First-principles data

amorphous gallium zinc oxide with an atomic Ga:Zn ratio of 1:2, O atom (bonded to 1 Ga and 3 Zn; 3.44 Å from the defect) at interstitial H (charge -1; as a hydroxyl; nearest metals Zn at 2.4 Å, Zn at 2.4 Å, Ga at 2.5 Å, Zn at 2.9 Å and Zn at 3.1 Å)
functional: r2SCAN meta-GGA
remark: not checked against measurements; a learned potential made the glass; metals trap two of the electrons, and in HSE06 such forms are almost never as stable as charge +1; includes a lasting rearrangement of the glass; without the cell's charged background, about 0.2 eV higher per unit of positive charge; with the core hole its sign may differ
initial-state O 1s binding energy relative to the average for oxygen in the defect-free film: -0.06 eV
initial-state oxygen 1s core-electron binding energy minus that of the same atom without the defect: -0.03 eV

amorphous indium gallium oxide with an atomic In:Ga ratio of 1:2, O atom (bonded to 1 In and 2 Ga; 3.44 Å from the defect) at interstitial H (charge +1; as a hydroxyl; nearest metals Ga at 2.4 Å, Ga at 2.5 Å, In at 2.5 Å, Ga at 2.6 Å and In at 2.8 Å)
functional: r2SCAN meta-GGA
remark: not checked against measurements; a learned potential made the glass; without the cell's charged background, about 0.2 eV higher per unit of positive charge; with the core hole its sign may differ
initial-state O 1s binding energy relative to the average for oxygen in the defect-free film: -0.24 eV
initial-state oxygen 1s core-electron binding energy minus that of the same atom without the defect: 0.23 eV

amorphous gallium zinc oxide with an atomic Ga:Zn ratio of 2:1, O atom (bonded to 3 Ga; 3.41 Å from the defect) at interstitial H (charge -1; as H on metal; nearest metals Zn at 1.6 Å, Zn at 1.7 Å, Zn at 2.8 Å, Ga at 3.0 Å and Zn at 3.1 Å)
functional: r2SCAN meta-GGA
remark: not checked against measurements; a learned potential made the glass; usually not the lowest form at this charge; without the cell's charged background, about 0.2 eV higher per unit of positive charge; with the core hole its sign may differ
initial-state O 1s binding energy relative to the average for oxygen in the defect-free film: 0.68 eV
initial-state oxygen 1s core-electron binding energy minus that of the same atom without the defect: 0.01 eV

low-density a-InGaZnO4 model with ρ = 4.75 g·cm⁻³, O atom (bonded to 1 In and 3 Zn; 3.67 Å from the defect) at an O vacancy with one H 4.1 Å away (charge +1; as H on metal; the missing O was bonded to 2 Ga and 1 Zn; the metals nearest to the vacant site are Zn at 2.0 Å, Ga at 2.5 Å, Ga at 3.3 Å, In at 3.6 Å and In at 3.7 Å)
functional: r2SCAN meta-GGA
remark: not checked against measurements; a learned potential made the glass; includes a lasting rearrangement of the glass; without the cell's charged background, about 0.2 eV higher per unit of positive charge; with the core hole its sign may differ
initial-state O 1s binding energy relative to the average for oxygen in the defect-free film: 0.28 eV
initial-state oxygen 1s core-electron binding energy minus that of the same atom without the defect: 0.10 eV

In-Ga-Zn oxide (amorphous, 2:1:3 metal atomic ratio), O atom (neighbours Ga at 1.85 Å (which has 4 O), Zn at 1.93 Å (4 O), Zn at 1.98 Å (4 O); 2.48 Å from the defect) at an O vacancy holding one H (charge -1; as H on metal; the missing O was bonded to 2 In and 1 Ga; nearest metals In at 1.9 Å, Ga at 1.9 Å, In at 2.4 Å, Zn at 2.6 Å and Zn at 3.3 Å)
functional: r2SCAN meta-GGA
remark: not checked against measurements; a learned potential made the glass; it may ionize in a larger cell; metals trap two of the electrons, and in HSE06 such forms are almost never as stable as charge +1; without the cell's charged background, about 0.2 eV higher per unit of positive charge; with the core hole its sign may differ
initial-state O 1s binding energy relative to the average for oxygen in the defect-free film: -0.18 eV
initial-state oxygen 1s core-electron binding energy minus that of the same atom without the defect: -0.72 eV

In-Ga-Zn oxide (amorphous, 2:1:1 metal atomic ratio), O atom (of a hydroxyl; neighbours Zn at 2.02 Å (which has 4 O), In at 2.11 Å (6 O); H at 0.973 Å; 0.97 Å from the defect) at interstitial H (charge -1; as a hydroxyl; nearest metals Zn at 2.6 Å, Ga at 2.7 Å, In at 2.7 Å, In at 2.7 Å and Zn at 3.1 Å)
functional: r2SCAN meta-GGA
remark: not checked against measurements; a learned potential made the glass; it may ionize in a larger cell; metals trap two of the electrons, and in HSE06 such forms are almost never as stable as charge +1; without the cell's charged background, about 0.2 eV higher per unit of positive charge; with the core hole its sign may differ
initial-state O 1s binding energy relative to the average for oxygen in the defect-free film: 0.12 eV
initial-state oxygen 1s core-electron binding energy minus that of the same atom without the defect: 0.25 eV

amorphous gallium zinc oxide with an atomic Ga:Zn ratio of 1:1, O atom (bonded to 2 Ga and 1 Zn; 3.25 Å from the defect) at an O vacancy (charge 0; the missing O was bonded to 1 Ga and 2 Zn; nearest metals Ga at 1.4 Å, Zn at 1.5 Å, Zn at 1.8 Å, Ga at 3.3 Å and Ga at 3.4 Å)
functional: r2SCAN meta-GGA
remark: not checked against measurements; a learned potential made the glass; with the core hole its sign may differ
initial-state O 1s binding energy relative to the average for oxygen in the defect-free film: 0.07 eV
initial-state oxygen 1s core-electron binding energy minus that of the same atom without the defect: 0.08 eV

amorphous gallium zinc oxide with an atomic Ga:Zn ratio of 1:5, O atom (bonded to 1 Ga and 3 Zn; 3.95 Å from the defect) at interstitial H (charge -1; as H on metal; nearest metals Zn at 1.6 Å, Zn at 1.7 Å, Zn at 2.7 Å, Zn at 2.9 Å and Zn at 3.0 Å)
functional: r2SCAN meta-GGA
remark: not checked against measurements; a learned potential made the glass; usually not the lowest form at this charge; includes a lasting rearrangement of the glass; without the cell's charged background, about 0.2 eV higher per unit of positive charge; with the core hole its sign may differ
initial-state O 1s binding energy relative to the average for oxygen in the defect-free film: -0.57 eV
initial-state oxygen 1s core-electron binding energy minus that of the same atom without the defect: -0.44 eV